With r2SCAN, we obtain for tetragonal Sn4Au2Ba (P4_2/mnm) an interband ε2 (0.5 eV) of 83, an interband ε2 (0.75 eV) of 58, an interband ε2 (1 eV) of 53, an interband ε2 (1.25 eV) of 37, an interband ε2 (1.5 eV) of 38 and an interband ε2 (2 eV) of 27.

Calculations on AgCuIn2S4 (I-42m) with HSE06 yield a theoretical band gap of 1.08 eV.

Calculations on InHfTe2 (P-3m1) with r2SCAN+rVV10 yield an electrons per atom (filled shells, In 5s) of 1.8, a band centre from the Fermi level (filled shells, In 5s) of -4.36 eV, an electrons per atom (filled shells, In 5p) of 1.2, an electrons per atom (filled shells, Hf 5d) of 3.0, an electrons per atom (filled shells, Te 5s) of 1.7 and a band centre from the Fermi level (filled shells, Te 5s) of -12.01 eV.

With r2SCAN, we obtain for tetragonal Ir3RuY2Si4 (P-4m2) a mean Bader charge (Y) of 1.82 e, a mean Bader charge (Ru) of -0.95 e, a mean Bader charge (Ir) of -2.27 e and a mean Bader charge (Si) of 1.03 e.

Calculations on orthorhombic IrLa4S3 (Cmmm) with r2SCAN+rVV10 yield a formation energy of -2.00 eV/atom.

With r2SCAN+rVV10, we obtain for rhombohedral ordered Rb0.5Na0.5HgBr3 (R-3) an electron density of states mass of 0.55 m_e, an effective density of conduction states at 300 K of 1e+19 per cm³, a distance to the next conduction band of 0.61 eV, a hole mass of 3.8 m_e, a hole density of states mass of 9.5 m_e and an effective density of valence states at 300 K of 7.3e+20 per cm³.

Calculations on cubic CoFeHfSc (F-43m) with r2SCAN yield a log moment slope with log volume of 3.00 and a hydrostatic bulk modulus of 123 GPa.

With r2SCAN, we obtain for tetragonal CuNi5Fe2 (I4/mmm) a field gradient Vzz (Fe) of -1.61 ×10²¹ V/m², a field gradient's asymmetry (Fe) of 0.16, a field gradient Vzz (Cu) of -1.22 ×10²¹ V/m², a field gradient's asymmetry (Cu) of 0.00, a quadrupole coupling size (Cu) of 6.46 MHz and a highest NQR line (Cu) of 3.23 MHz.

Calculations on tetragonal Ir6MnRe (P4/mmm) with r2SCAN yield a nearest neighbours (Ir–Ir) of 2.69 Å, a nearest neighbours (Re–Ir) of 2.69 Å and a nearest neighbours (Mn–Ir) of 2.71 Å.

With r2SCAN+rVV10, we obtain for monoclinic BiAgRbBr6 (C2) an electron effective mass of 12.00 m_e.

Calculations on tetragonal PbCsBrCl2 (P4/mbm) with r2SCAN+rVV10 yield a shear modulus of 9.6 GPa, a Young's modulus of 25.6 GPa, a Poisson ratio of 0.33, a density of 4.56 g/cm³, a hydrostatic bulk modulus of 23.9 GPa and a universal anisotropy index of 1.4.

With r2SCAN, we obtain for tetragonal FeMn (P4/nmm) a mean interband ε2 from 800 to 2500 nm of 60.

With HSE06, we obtain for triclinic C20H20Cl4CuN14 (P-1) a theoretical least direct gap of 2.87 eV.

Calculations on tetragonal Co9Si4B2 (I-42m) with r2SCAN yield a theoretical band gap of 0.00 eV.

With r2SCAN, we obtain for hexagonal MoMnN2 (P6_3/mmc) a field gradient Vzz (Mn) of -1.13 ×10²¹ V/m², a field gradient's asymmetry (Mn) of 0.07, a quadrupole coupling size (Mn) of 9.05 MHz, a highest NQR line (Mn) of 2.71 MHz, a field gradient Vzz (Mo) of -2.79 ×10²¹ V/m² and a field gradient's asymmetry (Mo) of 0.10.

Calculations on orthorhombic ZnCuMg2 (Cmcm) with r2SCAN yield a reflectance (450 nm) of 81 %, a reflectance (550 nm) of 81 %, a reflectance (633 nm) of 80 % and a reflectance (650 nm) of 80 %.

With r2SCAN, we obtain for tetragonal ZnRhCaGe2 (I-4m2) an electrons per atom (filled shells, Ge 4p) of 3.4 and a band centre from the Fermi level (filled shells, Ge 4p) of -3.29 eV.

With HSE06, we obtain for tetragonal YGe2NbO8 (I-4m2) a theoretical least direct gap of 4.76 eV and a theoretical band gap with spin-orbit coupling of 4.54 eV.

Calculations on ZnSiAsP (Cc) with r2SCAN yield a gap slope with pressure of -25.6 meV/GPa, a theoretical gap slope with log volume of 2.18 eV, a theoretical least direct gap slope with log volume of 2.18 eV and a hydrostatic bulk modulus of 85.1 GPa.

Calculations on Ca2Ni6As5 (I4/mmm) with r2SCAN yield a resistivity times mean free path along worst axis of 22.9 ×10⁻¹⁶ Ω m².

With r2SCAN, we obtain for tetragonal AlY2Ca (P4/mmm) a resistivity times mean free path along worst axis of 22.7 ×10⁻¹⁶ Ω m² and a spin polarisation of current of 24 %.

With r2SCAN, we obtain for hexagonal GaInCa (P6_3mc) a shear modulus of 41.0 GPa, a Young's modulus of 96.5 GPa, a Poisson ratio of 0.18, a density of 5.19 g/cm³, a hydrostatic bulk modulus of 48.6 GPa and a universal anisotropy index of 0.22.

With r2SCAN, we obtain for orthorhombic SnNbTa14 (Cmmm) a mean Bader basin volume (Ta) of 18.0 Å³, a mean Bader basin volume (Nb) of 17.0 Å³ and a mean Bader basin volume (Sn) of 21.8 Å³.

With r2SCAN, we obtain for orthorhombic MgSi2B12 (Pnma) a mean Bader charge (Mg) of 1.69 e, a mean Bader charge (Si) of 1.99 e and a mean Bader charge (B) of -0.47 e.